DFT results

[DFT-r2SCAN] ScIrZn2 (Pmmn): Ir quadrupolar coupling magnitude = 266 MHz, highest nuclear quadrupole resonance frequency of iridium = 134 MHz
[DFT-r2SCAN] ZrIrSi (#62): Ir quadrupolar coupling magnitude = 199 MHz, highest nuclear quadrupole resonance frequency of iridium = 107 MHz, EFG asymmetry parameter η at the Si site = 0.31
[DFT-r2SCAN] SrIrPtGa2 (#129): Ir quadrupolar coupling magnitude = 499 MHz, highest nuclear quadrupole resonance frequency of iridium = 249 MHz, Pt-site Vzz = -10.4 ×10²¹ V/m², EFG asymmetry parameter η at the Pt site = 0.00
[DFT-r2SCAN] HfV2Pd9 (P4/mmm): V quadrupolar coupling magnitude = 0.347 MHz, highest nuclear quadrupole resonance frequency of vanadium = 0.074 MHz
[DFT-r2SCAN] CaScAgAu (#99): Au quadrupolar coupling magnitude = 112 MHz, highest nuclear quadrupole resonance frequency of gold = 56.1 MHz
[DFT-r2SCAN] TaNbPtAu (#99): Au quadrupolar coupling magnitude = 87.8 MHz, highest nuclear quadrupole resonance frequency of gold = 43.9 MHz
[DFT-r2SCAN] Y5Cu2Zn (#140): Zn quadrupolar coupling magnitude = 2.67 MHz, highest nuclear quadrupole resonance frequency of zinc = 0.802 MHz
[DFT-r2SCAN] V2Ru3Ir (#10): Ir quadrupolar coupling magnitude = 222 MHz, highest nuclear quadrupole resonance frequency of iridium = 111 MHz
[DFT-r2SCAN] GaIrS (#31): Ir quadrupolar coupling magnitude = 613 MHz, highest nuclear quadrupole resonance frequency of iridium = 324 MHz
[DFT-r2SCAN] Mg2RuIrSn4 (#38): Ir quadrupolar coupling magnitude = 161 MHz, highest nuclear quadrupole resonance frequency of iridium = 80.8 MHz
[DFT-r2SCAN] Sr2AuO2F (R-3m): Au quadrupolar coupling magnitude = 637 MHz, highest nuclear quadrupole resonance frequency of gold = 319 MHz
[DFT-r2SCAN] Sr2AuGa4Al3 (#115): Au quadrupolar coupling magnitude = 108 MHz, highest nuclear quadrupole resonance frequency of gold = 54.1 MHz
[DFT-r2SCAN] LaHfPt (P4/nmm): Hf quadrupolar coupling magnitude = 1138 MHz, highest nuclear quadrupole resonance frequency of hafnium = 244 MHz, Pt-site Vzz = 3.80 ×10²¹ V/m², EFG asymmetry parameter η at the Pt site = 0.00
[DFT-r2SCAN] CoIrSi (Pnma): Ir quadrupolar coupling magnitude = 163 MHz, highest nuclear quadrupole resonance frequency of iridium = 84.3 MHz
[DFT-r2SCAN] Mg2Ir2Al (#127): Ir quadrupolar coupling magnitude = 180 MHz, highest nuclear quadrupole resonance frequency of iridium = 90.8 MHz
[DFT-r2SCAN] Ba2AuIn (#123): Au quadrupolar coupling magnitude = 104 MHz, highest nuclear quadrupole resonance frequency of gold = 51.8 MHz
[DFT-r2SCAN] Y5Au2In (#140): In quadrupolar coupling magnitude = 109 MHz, highest nuclear quadrupole resonance frequency of indium = 18.1 MHz
[DFT-r2SCAN] Ca2Ir2Si2B (#12): Ir quadrupolar coupling magnitude = 124 MHz, highest nuclear quadrupole resonance frequency of iridium = 70.8 MHz, B-site Vzz = -2.48 ×10²¹ V/m², EFG asymmetry parameter η at the B site = 0.30
[r²SCAN+rVV10] SrHgRe2O8 (#12): Hg quadrupolar coupling magnitude = 13.3 MHz, highest nuclear quadrupole resonance frequency of mercury = 6.68 MHz, Re-site Vzz = -1.04 ×10²¹ V/m², EFG asymmetry parameter η at the Re site = 0.26, Re quadrupolar coupling magnitude = 48.9 MHz, highest nuclear quadrupole resonance frequency of rhenium = 14.5 MHz
[DFT-r2SCAN] SrAuGa2Ge (#44): Au quadrupolar coupling magnitude = 87.7 MHz, highest nuclear quadrupole resonance frequency of gold = 49.1 MHz
[DFT-r2SCAN] MgPd5Au2 (I4/mmm): Au quadrupolar coupling magnitude = 174 MHz, highest nuclear quadrupole resonance frequency of gold = 88.3 MHz
[DFT-r2SCAN] GdOs2B2 (#70): Os quadrupolar coupling magnitude = 668 MHz, highest nuclear quadrupole resonance frequency of osmium = 356 MHz
[DFT-r2SCAN] Mg3IrPt2In3 (P-62m): Ir quadrupolar coupling magnitude = 399 MHz, highest nuclear quadrupole resonance frequency of iridium = 200 MHz, Pt-site Vzz = 5.86 ×10²¹ V/m², EFG asymmetry parameter η at the Pt site = 0.00
[DFT-r2SCAN] La2IrPd3Sb4 (#115): Ir quadrupolar coupling magnitude = 217 MHz, highest nuclear quadrupole resonance frequency of iridium = 109 MHz
[DFT-r2SCAN] La2Sc2Si2N (#139): N quadrupolar coupling magnitude = 0.882 MHz, highest nuclear quadrupole resonance frequency of nitrogen = 0.661 MHz
[DFT-r2SCAN] Hf4IrBi2 (I4/mcm): Ir quadrupolar coupling magnitude = 30.4 MHz, highest nuclear quadrupole resonance frequency of iridium = 15.2 MHz, EFG asymmetry parameter η at the Bi site = 0.21
[DFT-r2SCAN] Ni2IrPt (P4/mmm): Ir quadrupolar coupling magnitude = 151 MHz, highest nuclear quadrupole resonance frequency of iridium = 75.4 MHz, Pt-site Vzz = 6.77 ×10²¹ V/m², EFG asymmetry parameter η at the Pt site = 0.00
[DFT-r2SCAN] La2Ni3AuSi4 (#115): Au quadrupolar coupling magnitude = 102 MHz, highest nuclear quadrupole resonance frequency of gold = 50.9 MHz
[DFT-r2SCAN] K2Au(HF2)F4 (P-1): Au quadrupolar coupling magnitude = 300 MHz, highest nuclear quadrupole resonance frequency of gold = 151 MHz, H-site Vzz = 0.67 ×10²¹ V/m², H quadrupolar coupling magnitude = 0.046 MHz
[DFT-r2SCAN] Zr3IrAl3Si2 (#189): Ir quadrupolar coupling magnitude = 17.8 MHz, highest nuclear quadrupole resonance frequency of iridium = 8.88 MHz
[DFT-r2SCAN] Ti2Ir2Au (#127): Ir quadrupolar coupling magnitude = 63.0 MHz, highest nuclear quadrupole resonance frequency of iridium = 33.1 MHz, Au-site Vzz = 17.6 ×10²¹ V/m², EFG asymmetry parameter η at the Au site = 0.00, Au quadrupolar coupling magnitude = 233 MHz, highest nuclear quadrupole resonance frequency of gold = 116 MHz
[DFT-r2SCAN] Ca3IrIn3Ge2 (#189): Ir quadrupolar coupling magnitude = 129 MHz, highest nuclear quadrupole resonance frequency of iridium = 64.5 MHz